{"formula": "MgZnTeSe", "sg": "R3m", "xc": "derived from AMSET without the carriers' screening of phonons (r²SCAN's bands fitted to HSE06's, with spin-orbit coupling), and from the phonons' Boltzmann equation (r²SCAN+rVV10)", "p-type zT_max at 900 K with κ_lat extrapolated from 300 K": 0.153}
{"formula": "Mg3SeS2", "sg": "P-3m1", "case": "temperature: 300", "xc": "derived from AMSET without the carriers' screening of phonons (r²SCAN's bands fitted to HSE06's, with spin-orbit coupling), and from the phonons' Boltzmann equation (r²SCAN)", "p-type zT_max at 900 K with κ_lat extrapolated from 300 K": 0.152}